Computed values

Task: estimate the SevenNet-0 (machine-learned potential) result for MnCoNi2 in Pmmm, orthorhombic (remark: not the ground state).
Answer: volume 11 Å³/atom

Q: What does PET-OMat-S (machine-learned potential) give for Ta2NbCr3N6 in P31m, trigonal?
A: The volume is 12 Å³/atom.

Q: What does MACE-MPA-0 (machine-learned potential) give for NbHf2VO8 in C222, orthorhombic?
A: The volume is 14 Å³/atom.

Task: estimate the PET-OMat-S (machine-learned potential) result for Sc3AlGa4S12 in R3.
Answer: volume 20 Å³/atom

Q: What does GGA-PBEsol give for titanium monosilicide in Cmmm, orthorhombic?
A: The volume is 14 Å³/atom.

Task: estimate the MACE-MPA-0 (machine-learned potential) result for CoPtGeSi in P4mm.
Answer: volume 14 Å³/atom

Task: estimate the GGA-PBE result for ordered SrSe0.25S0.75 in Pm-3m, cubic.
Answer: volume 29 Å³/atom

Task: estimate the GGA-PBEsol result for InAl4P2As3 in R3m.
Answer: volume 23 Å³/atom

Q: What does TPSS give for Al2SbAs in P-4m2?
A: The volume is 26 Å³/atom.

Task: estimate the GGA-PBEsol result for TaNbN2 in P-6m2.
Answer: volume 11 Å³/atom

Q: What does GGA-PBE give for Zn2TiSnO6 in R3, rhombohedral?
A: The volume is 11 Å³/atom.

Task: estimate the PBE+D3(BJ) result for ordered Sb2S2.5Se0.5 in Cm, monoclinic.
Answer: volume 24 Å³/atom